DFT results

When the surface reaction COH(ads) → OH(ads) + C(ads) on the Si/Ti-terminated (131) face of C54-TiSi$_2$ (lattice parameters a < b < c) is calculated with harmonic transition-state theory on RPBE//rev-vdW-DF2 (remark: the surface itself rearranges), the base-10 logarithm of the forward reaction rate constant in s⁻¹ at 200 °C is 9.7, the base-10 logarithm of the forward reaction rate constant in s⁻¹ at 300 °C is 10.3, the base-10 logarithm of the forward reaction rate constant in s⁻¹ at 400 °C is 10.7 and the log10 of the reverse reaction rate per site in s⁻¹ at unit coverages and 300 °C is -2.8.
When cyclo[CCH$_2$CH$_2$CHCH(O)CH$_2$CH$_2$CH](ads) + O(ads) → cyclo[CCCH$_2$CH$_2$CH(O)CHCH$_2$CH$_2$](ads) + OH(ads) on Ir(211) is calculated with harmonic transition-state theory on optB88-vdW//rev-vdW-DF2 (remark: the same calculation in rev-vdW-DF2 missed its lab check on barriers), the log10(k$_f$/s⁻¹) at 200 °C, per site at unit coverages is -3.0, the log10(k$_f$/s⁻¹) at 300 °C, per site at unit coverages is -0.2, the log10(k$_f$/s⁻¹) at 400 °C, per site at unit coverages is 1.8 and the log10 of the reverse reaction rate per site in s⁻¹ at unit coverages and 300 °C is -2.2.
When CH$_3$N(ads) → CH$_2$N(ads) + H(ads) on the Ni(111) surface is calculated with harmonic transition-state theory on optB88-vdW//rev-vdW-DF2 (remark: the same calculation in rev-vdW-DF2 missed its lab check on barriers), the base-10 logarithm of the forward reaction rate constant in s⁻¹ at 200 °C is 3.9, the base-10 logarithm of the forward reaction rate constant in s⁻¹ at 300 °C is 5.4, the base-10 logarithm of the forward reaction rate constant in s⁻¹ at 400 °C is 6.5 and the log10 of the reverse reaction rate per site in s⁻¹ at unit coverages and 300 °C is 6.3.
We ran harmonic transition-state theory on rev-vdW-DF2 on CHCOH(ads) → CCOH(ads) + H(ads) on the Ru(10-15) surface (remark: this method missed its lab check on barriers) and found that its base-10 logarithm of the forward reaction rate constant in s⁻¹ at 200 °C is 12.0, its base-10 logarithm of the forward reaction rate constant in s⁻¹ at 300 °C is 12.2, its base-10 logarithm of the forward reaction rate constant in s⁻¹ at 400 °C is 12.4, its log10 of the reverse reaction rate per site in s⁻¹ at unit coverages and 300 °C is 7.1 and its common logarithm of the reaction probability per molecule striking the surface from the gas at 300 °C is 0.0.
We ran harmonic transition-state theory on r2SCAN+rVV10//rev-vdW-DF2 on the elementary step MoI$_2$* → MoI* + I* on Si-terminated MoSi$_2$(10-11) (hexagonal phase) (remark: the same calculation in rev-vdW-DF2 missed its lab check on barriers; the surface itself rearranges) and found that its base-10 logarithm of the forward reaction rate constant in s⁻¹ at 200 °C is 9.3, its base-10 logarithm of the forward reaction rate constant in s⁻¹ at 300 °C is 9.8, its base-10 logarithm of the forward reaction rate constant in s⁻¹ at 400 °C is 10.2 and its log10 of the reverse reaction rate per site in s⁻¹ at unit coverages and 300 °C is 7.4.
We ran harmonic transition-state theory on RPBE//rev-vdW-DF2 on the reaction Mo(EtCp)2* + O* → Mo(EtCp)* + cyclo[C(CH2CH3)(O)CHCHCHCH]* on Mo(110) (remark: the saddle is only one stage's, and another may be higher; a lower path, on which other bonds change too, may exist; DFT didn't follow the whole path) and found that its log10(k$_f$/s⁻¹) at 200 °C, per site at unit coverages is -18.6, its log10(k$_f$/s⁻¹) at 300 °C, per site at unit coverages is -13.2, its log10(k$_f$/s⁻¹) at 400 °C, per site at unit coverages is -9.4 and its log10 of the reverse reaction rate per site in s⁻¹ at unit coverages and 300 °C is 2.8.
When the surface reaction MoNCl$_3$(ads) + H(ads) → MoNCl$_2$(ads) + HCl(ads) on Mo/N-terminated β-Mo$_2$N(001) is calculated with harmonic transition-state theory on r2SCAN+rVV10//rev-vdW-DF2 (remark: the same calculation in rev-vdW-DF2 missed its lab check on barriers; the program warned about an electronic state; only an estimate, as no saddle converged), the log10(k$_f$/s⁻¹) at 200 °C, per site at unit coverages is -12.2, the log10(k$_f$/s⁻¹) at 300 °C, per site at unit coverages is -7.7, the log10(k$_f$/s⁻¹) at 400 °C, per site at unit coverages is -4.5 and the log10 of the reverse reaction rate per site in s⁻¹ at unit coverages and 300 °C is 11.1.
We ran harmonic transition-state theory on optB88-vdW//rev-vdW-DF2 on the reaction Rh(EtCp)* + O* → Rh(cyclo[C(CHCH3)CHCHCHCH])* + OH* on Rh(211) (remark: the same calculation in rev-vdW-DF2 missed its lab check on barriers) and found that its log10(k$_f$/s⁻¹) at 200 °C, per site at unit coverages is 2.5, its log10(k$_f$/s⁻¹) at 300 °C, per site at unit coverages is 4.4, its log10(k$_f$/s⁻¹) at 400 °C, per site at unit coverages is 5.7 and its log10 of the reverse reaction rate per site in s⁻¹ at unit coverages and 300 °C is 1.0.
We ran harmonic transition-state theory on RPBE//rev-vdW-DF2 on the reaction CFO* → CF* + O* on Co(0001) and found that its base-10 logarithm of the forward reaction rate constant in s⁻¹ at 200 °C is 0.4, its base-10 logarithm of the forward reaction rate constant in s⁻¹ at 300 °C is 2.5, its base-10 logarithm of the forward reaction rate constant in s⁻¹ at 400 °C is 4.0 and its log10 of the reverse reaction rate per site in s⁻¹ at unit coverages and 300 °C is 0.3.
When the splitting of surface-bound CH$_3$CHCH$_2$ into surface-bound CH$_2$CHCH$_2$ and H on the Co/Si-terminated (100) face of CoSi already carrying 15.4 adsorbed silicon atoms per square nanometer (surface cell area 1.17 nm²) is calculated with harmonic transition-state theory on r2SCAN+rVV10//rev-vdW-DF2 (remark: the same calculation in rev-vdW-DF2 missed its lab check on clean surfaces' barriers; the surface itself rearranges; the barrier may be too high, as the path starts above the reactants' lowest state; the layer rearranges into a higher form than its reference, and a lower one may exist; the slab's lower magnetic state isn't used), the base-10 logarithm of the forward reaction rate constant in s⁻¹ at 200 °C is -4.3, the base-10 logarithm of the forward reaction rate constant in s⁻¹ at 300 °C is -1.1 and the base-10 logarithm of the forward reaction rate constant in s⁻¹ at 400 °C is 1.1.
We ran harmonic transition-state theory on r2SCAN+rVV10//rev-vdW-DF2 on cleavage of fluorine from surface-bound AlCl3F, with AlCl3 and F both staying adsorbed, on Al3Ti(110) terminated by aluminum (remark: the same calculation in rev-vdW-DF2 missed its lab check on barriers) and found that its base-10 logarithm of the forward reaction rate constant in s⁻¹ at 200 °C is 9.7, its base-10 logarithm of the forward reaction rate constant in s⁻¹ at 300 °C is 10.3, its base-10 logarithm of the forward reaction rate constant in s⁻¹ at 400 °C is 10.7 and its log10 of the reverse reaction rate per site in s⁻¹ at unit coverages and 300 °C is 9.6.
We ran harmonic transition-state theory on r2SCAN+rVV10//rev-vdW-DF2 on the reaction C2H5* → C2H4* + H* on Sc/Si-terminated ScSi(010) (axes c < a < b) (remark: the same calculation in rev-vdW-DF2 missed its lab check on barriers) and found that its base-10 logarithm of the forward reaction rate constant in s⁻¹ at 200 °C is 4.2, its base-10 logarithm of the forward reaction rate constant in s⁻¹ at 300 °C is 5.9, its base-10 logarithm of the forward reaction rate constant in s⁻¹ at 400 °C is 7.0 and its log10 of the reverse reaction rate per site in s⁻¹ at unit coverages and 300 °C is 8.2.
When the reaction Ta(CH3O)(NH3)* → Ta(CH3OH)(NH2)* on N-terminated ε-TaN(10-11) is calculated with harmonic transition-state theory on rev-vdW-DF2 (remark: this method missed its lab check on barriers), the base-10 logarithm of the forward reaction rate constant in s⁻¹ at 200 °C is 1.1, the base-10 logarithm of the forward reaction rate constant in s⁻¹ at 300 °C is 3.0, the base-10 logarithm of the forward reaction rate constant in s⁻¹ at 400 °C is 4.3 and the log10(k$_{rev}$/s⁻¹) at 300 °C is 8.6.
When the reaction BO* → B* + O* on Si-terminated PtSi(011) (axes b < a < c) is calculated with harmonic transition-state theory on RPBE//rev-vdW-DF2, the base-10 logarithm of the forward reaction rate constant in s⁻¹ at 200 °C is -12.4, the base-10 logarithm of the forward reaction rate constant in s⁻¹ at 300 °C is -7.9 and the base-10 logarithm of the forward reaction rate constant in s⁻¹ at 400 °C is -4.8.
We ran harmonic transition-state theory on rev-vdW-DF2 on CH$_3$F(ads) → CH$_3$(ads) + F(ads) on the Cu(111) surface (remark: this method missed its lab check on barriers) and found that its base-10 logarithm of the forward reaction rate constant in s⁻¹ at 200 °C is -0.1, its base-10 logarithm of the forward reaction rate constant in s⁻¹ at 300 °C is 2.3, its base-10 logarithm of the forward reaction rate constant in s⁻¹ at 400 °C is 4.0, its log10 of the reverse reaction rate per site in s⁻¹ at unit coverages and 300 °C is 0.7 and its common logarithm of the reaction probability per molecule striking the surface from the gas at 300 °C is -10.4.
When the reaction TiBr4* + Si* → TiBr3* + SiBr* on Si-terminated TiSi(210) (axes b < c < a) is calculated with harmonic transition-state theory on r2SCAN+rVV10//rev-vdW-DF2 (remark: the same calculation in rev-vdW-DF2 missed its lab check on barriers), the log10(k$_f$/s⁻¹) at 200 °C, per site at unit coverages is 6.6, the log10(k$_f$/s⁻¹) at 300 °C, per site at unit coverages is 7.6, the log10(k$_f$/s⁻¹) at 400 °C, per site at unit coverages is 8.3 and the log10 of the reverse reaction rate per site in s⁻¹ at unit coverages and 300 °C is 7.3.
We ran harmonic transition-state theory on RPBE//rev-vdW-DF2 on the reaction Sc(CH3CH(CH2)CH3)Cp2* → ScCp2* + CH3CH(CH2)CH3* on Al/Sc-terminated Al3Sc(111) (remark: a pose with a barely broken bond is lower) and found that its base-10 logarithm of the forward reaction rate constant in s⁻¹ at 200 °C is 12.1, its base-10 logarithm of the forward reaction rate constant in s⁻¹ at 300 °C is 12.4 and its base-10 logarithm of the forward reaction rate constant in s⁻¹ at 400 °C is 12.6.
We ran harmonic transition-state theory on r2SCAN+rVV10//rev-vdW-DF2 on the reaction Ti(Cp)* → Ti* + (Cp)* on Al-terminated γ-TiAl(110) (remark: the same calculation in rev-vdW-DF2 missed its lab check on barriers; the energy of spin polarization is rev-vdW-DF2's; the slab's lower magnetic state isn't used) and found that its base-10 logarithm of the forward reaction rate constant in s⁻¹ at 200 °C is -15.7, its base-10 logarithm of the forward reaction rate constant in s⁻¹ at 300 °C is -10.7, its base-10 logarithm of the forward reaction rate constant in s⁻¹ at 400 °C is -7.2 and its log10 of the reverse reaction rate per site in s⁻¹ at unit coverages and 300 °C is 9.1.
When the reaction Co(CH3)Cl* → CoCl* + CH3* on Al/Co-terminated CoAl(110) is calculated with harmonic transition-state theory on RPBE//rev-vdW-DF2, the base-10 logarithm of the forward reaction rate constant in s⁻¹ at 200 °C is 13.0, the base-10 logarithm of the forward reaction rate constant in s⁻¹ at 300 °C is 13.1 and the base-10 logarithm of the forward reaction rate constant in s⁻¹ at 400 °C is 13.1.
When CH$_3$CH* + O* -> CH$_2$CH* + OH* on Pt (111) is calculated with harmonic transition-state theory on RPBE//rev-vdW-DF2, the log10(k$_f$/s⁻¹) at 200 °C, per site at unit coverages is 1.8, the log10(k$_f$/s⁻¹) at 300 °C, per site at unit coverages is 3.8, the log10(k$_f$/s⁻¹) at 400 °C, per site at unit coverages is 5.2 and the log10 of the reverse reaction rate per site in s⁻¹ at unit coverages and 300 °C is 2.9.
We ran harmonic transition-state theory on rev-vdW-DF2 on the reaction Ti(NH2)I3* → Ti(HI)(NH)I2* on N/Ti-terminated TiN(100) (remark: this method missed its lab check on barriers) and found that its base-10 logarithm of the forward reaction rate constant in s⁻¹ at 200 °C is -10.3, its base-10 logarithm of the forward reaction rate constant in s⁻¹ at 300 °C is -6.0, its base-10 logarithm of the forward reaction rate constant in s⁻¹ at 400 °C is -3.0 and its log10(k$_{rev}$/s⁻¹) at 300 °C is 11.1.
We ran harmonic transition-state theory on RPBE//rev-vdW-DF2 on *Al(CH$_3$)$_2$Cl → *Al(CH$_3$)$_2$ + *Cl on the Al/Ir-terminated IrAl(110) facet and found that its base-10 logarithm of the forward reaction rate constant in s⁻¹ at 200 °C is 8.4, its base-10 logarithm of the forward reaction rate constant in s⁻¹ at 300 °C is 9.3, its base-10 logarithm of the forward reaction rate constant in s⁻¹ at 400 °C is 9.9, its log10 of the reverse reaction rate per site in s⁻¹ at unit coverages and 300 °C is 11.0 and its common logarithm of the reaction probability per molecule striking the surface from the gas at 300 °C is -2.2.
When the reaction SiHCl2* → SiCl2* + H* on Si-terminated tetragonal WSi2(112) is calculated with harmonic transition-state theory on RPBE//rev-vdW-DF2, the base-10 logarithm of the forward reaction rate constant in s⁻¹ at 200 °C is 6.0, the base-10 logarithm of the forward reaction rate constant in s⁻¹ at 300 °C is 7.1, the base-10 logarithm of the forward reaction rate constant in s⁻¹ at 400 °C is 7.8 and the log10 of the reverse reaction rate per site in s⁻¹ at unit coverages and 300 °C is 6.1.
We ran harmonic transition-state theory on RPBE//rev-vdW-DF2 on the reaction NbH3Cp2* + H* → NbH3(Cp)* + CpH* on Si-terminated NbSi2(10-12) (remark: the saddle is only one stage's, and another may be higher; the barrier may be far too high, as the path may not begin at the reactant's lowest pose; DFT didn't follow the whole path) and found that its log10(k$_f$/s⁻¹) at 200 °C, per site at unit coverages is -8.2, its log10(k$_f$/s⁻¹) at 300 °C, per site at unit coverages is -4.7 and its log10(k$_f$/s⁻¹) at 400 °C, per site at unit coverages is -2.2.
We ran harmonic transition-state theory on rev-vdW-DF2 on the reaction CH2NH* → CH2N* + H* on Si-terminated Mo5Si3(110) (remark: this method missed its lab check on barriers) and found that its base-10 logarithm of the forward reaction rate constant in s⁻¹ at 200 °C is -0.7, its base-10 logarithm of the forward reaction rate constant in s⁻¹ at 300 °C is 1.8, its base-10 logarithm of the forward reaction rate constant in s⁻¹ at 400 °C is 3.6, its log10 of the reverse reaction rate per site in s⁻¹ at unit coverages and 300 °C is -0.3 and its common logarithm of the reaction probability per molecule striking the surface from the gas at 300 °C is 0.0.
When the reaction BO* → B* + O* on Al/Rh-terminated RhAl(110) is calculated with harmonic transition-state theory on RPBE//rev-vdW-DF2, the base-10 logarithm of the forward reaction rate constant in s⁻¹ at 200 °C is -10.7, the base-10 logarithm of the forward reaction rate constant in s⁻¹ at 300 °C is -6.9, the base-10 logarithm of the forward reaction rate constant in s⁻¹ at 400 °C is -4.2 and the log10 of the reverse reaction rate per site in s⁻¹ at unit coverages and 300 °C is 5.7.
When SiH$_3$OC(CH$_3$)(CHC(CH$_3$)(O))(a) → acac(a) + SiH$_3$(a) on NiSi (111) with Ni/Si termination (acac: acetylacetonate) is calculated with harmonic transition-state theory on r2SCAN+rVV10//rev-vdW-DF2 (remark: the same calculation in rev-vdW-DF2 missed its lab check on barriers; a lower, chelated state may have been missed), the base-10 logarithm of the forward reaction rate constant in s⁻¹ at 200 °C is 10.0, the base-10 logarithm of the forward reaction rate constant in s⁻¹ at 300 °C is 10.4 and the base-10 logarithm of the forward reaction rate constant in s⁻¹ at 400 °C is 10.7.
We ran harmonic transition-state theory on optB88-vdW//rev-vdW-DF2 on the surface reaction C5H5* → cyclo[CCHCHCHCH]* + H* on NiSi$_2$(111) (Si termination) (remark: the same calculation in rev-vdW-DF2 missed its lab check on barriers) and found that its base-10 logarithm of the forward reaction rate constant in s⁻¹ at 200 °C is -1.8, its base-10 logarithm of the forward reaction rate constant in s⁻¹ at 300 °C is 0.6, its base-10 logarithm of the forward reaction rate constant in s⁻¹ at 400 °C is 2.3 and its log10 of the reverse reaction rate per site in s⁻¹ at unit coverages and 300 °C is 2.0.